r2SCAN run on Sc3O4 (space group Cmmm), (110) surface finished: γ_surf = 1.17 J m-2
r2SCAN run on ZrCr2 (space group I41/amd) finished: rms Fermi velocity = 2.53 10⁵ m/s, ħω_p,a = 2.64 eV, b-axis plasma frequency = 2.64 eV, plasma frequency ωp along c = 2.93 eV
r2SCAN run on ZnBe7O8 (space group P-4m2) finished: mass per unit volume = 3.62 g/cm3, E_compound − E_competing phases = 47 meV/atom, atomization energy per atom = 5.94 eV per atom
HSE06 run on RaSnF6 (space group R-3), temperature: 300 finished: largest eigenvalue of the κl tensor at 300 K (HSE06 + BTE) = 1.19 W/mK, isotopically pure mean κL at 300 K (HSE06, BTE) = 1.08 W/mK, four-phonon scattering rate normalized to the total rate for heat-carrying phonons at 300 K (BTE at the HSE06 level) = 26.7 %, Λ50 at 300 K (phonon BTE, HSE06) = 2.8 nm, BTE-calculated a-axis lattice thermal conductivity κL at T = 300 K at the HSE06 level = 1.03 W/mK, phononic thermal conductivity κph parallel to the crystallographic b axis at 300 K from the BTE at the HSE06 level = 1.03 W/mK
HSE06 run on KZnCrO4F (space group Pna21) finished: calculated electronic band gap = 3.76 eV
r2SCAN with independent particles and HSE06's gap run on orthorhombic InS (space group Pnnm) finished: spread of the absorption onset energy E_onset between polarisations = 0.35 eV, high-frequency dielectric constant ε∞ in the independent-particle approximation = 8.34, maximum theoretical power conversion efficiency (PCE) of a solar absorber layer 500 nm thick = 10.0 %, linear absorption coefficient at a wavelength of 589 nm = 0.00 per μm
r2SCAN run on Bi8Zr3Ti5O28 (100) surface (space group P1) finished: γ_surf = 0.70 J m-2
r2SCAN run on ScHf2Ir2PtSnBiTe (space group Cm) finished: mass per unit volume = 12.33 g/cm3, E_compound − E_competing phases = 61 meV/atom, atomization energy per atom = 5.89 eV per atom
r2SCAN+U run on VBO4 (space group P3_121) finished: E_compound − E_competing phases = 6 meV/atom
r2SCAN run on Mn3Co4Ge (space group I4/mmm) finished: elastic shear modulus = 116 GPa, modulus of elasticity = 293 GPa
HSE06 run on ordered Mg0.2Zn0.8S (space group Cmc2_1) finished: calculated min. direct gap = 3.70 eV
r2SCAN run on ordered Hg0.5Cd0.5I2 (space group I-4) finished: incompressibility = 8 GPa
r2SCAN run on Co5Si2B (space group I4/mcm) finished: blueshift of the highest-frequency Raman-active mode under 1% linear compression = 21.6 cm^-1
at 0 K, r2SCAN run on YBiAl2O6 (space group Pmc21) finished: maximum clamped Pockels coefficient r^S = 6.48 pm/V, maximum clamped electro-optic figure of merit n³r = 69.1 pm/V, largest clamped electro-optic figure of merit n³r/ε with ε along the field = 1.44 pm/V
r2SCAN run on Ru3Ge4Sb3 (space group Im-3m) finished: elastic shear modulus = 101 GPa, modulus of elasticity = 244 GPa
r2SCAN run on PdPt4S5 (space group P42/m), (121) surface finished: E_vac − E_VBM = 5.64 eV
optB86b-vdW run on CsNdCuTe3 (space group Cmcm) finished: total density of states (TDOS) at EF = 0.67 per eV per atom
Boltzmann equation in r2SCAN+D4 run on PtGa2V2Te7 (space group R3m), temperature: 300 finished: r2SCAN+vdW average phonon linewidth-to-frequency ratio at 300 K = 0.6 %, wave-like tunneling fraction of the lattice thermal conductivity at 300 K from the Boltzmann transport equation with r2SCAN = 1.20 %
r2SCAN run on CoNi2Ga2Ge (space group Cmcm) finished: incompressibility = 157 GPa
r2SCAN0 run on CsAlO2 (space group I4/mmm) (remark: without LO-TO splitting) finished: ω_max(Γ) = 885 cm^-1
r2SCAN run on alpha-Ti2Be17 finished: formation enthalpy = -0.21 eV per atom
a photodiode's simulation (drift-diffusion, with HSE06's gap and carriers and r2SCAN+rVV10's spectrum) run on In5As3P2 (space group C2) finished: photodiode 3 dB bandwidth = 35.87 GHz, bandwidth-efficiency product = 35.79 GHz, J_sat = 4488.4 A/cm², QE (λ = 850 nm) = 100 %
r2SCAN run on Ti3W4Si4N13 (space group P-3m1) finished: formation enthalpy = -1.17 eV per atom
HSE06+D3 run on RbAgCdTe2 (space group Pnma), temperature: 300 finished: largest eigenvalue of the κl tensor at 300 K (HSE06 + BTE) = 0.77 W/mK, isotopically pure mean κL at 300 K (HSE06, BTE) = 0.67 W/mK, four-phonon scattering rate normalized to the total rate for heat-carrying phonons at 300 K (BTE at the HSE06 level) = 10.3 %, Λ50 at 300 K (phonon BTE, HSE06) = 18.9 nm, BTE-calculated a-axis lattice thermal conductivity κL at T = 300 K at the HSE06 level = 0.58 W/mK, phononic thermal conductivity κph parallel to the crystallographic b axis at 300 K from the BTE at the HSE06 level = 0.77 W/mK
r2SCAN run on TiV3Mn6Fe8Si6 (space group Pmmm) finished: incompressibility = 250 GPa
r2SCAN run on SrNbO3 (space group Imma) finished: difference in %R between polarizations (λ = 633 nm) = 0 points
r2SCAN run on Pb3Sb4O9 (space group R3), (11-20) surface finished: γ_surf = 0.22 J m-2
phonons at Γ and the response to a field (r2SCAN) run on Li6Hf2Zr5TiNi8In6Pb2 (space group Cm), temperature: 300, bands: hse06, carriers: electrons, doping: 19 finished: low-frequency dielectric constant used as input to AMSET = 31.4, effective POP energy = 28 meV
a fit to the RPA's screening (on r2SCAN's bands) run on RbNbO3 (space group R3m) finished: screening wave vector = 1.41 Å⁻¹
HSE06 run on DyBi2O4Cl (space group P4/mmm) finished: mass per unit volume = 8.46 g/cm3, E_compound − E_competing phases = -74 meV/atom
r2SCAN+D4 run on As2TeSe2 (space group R-3m) finished: incompressibility = 37 GPa
r2SCAN run on ThVN3 (space group C2/c), temperature: 300 finished: lattice thermal conductivity along [001] at 300 K obtained by solving the BTE with r2SCAN force constants = 5.11 W/mK